First-principles data

Calculations on hexagonal lithium silicide Li5Si (space group No. 189) with HSE06 hybrid DFT yield a computed energy gap of 0.00 eV.

Calculations on orthorhombic Cd2SnGeAs4 (space group No. 39) with vdW-DF-cx yield a computed energy gap of 0.00 eV.

With HSE06 hybrid DFT, we obtain for orthorhombic manganese osmium germanide Mn4OsGe (space group No. 65) a computed energy gap of 0.00 eV.

Calculations on monoclinic intermetallic MnCo2Pt4Ni (space group No. 10) with GGA-PBEsol yield a computed energy gap of 0.00 eV.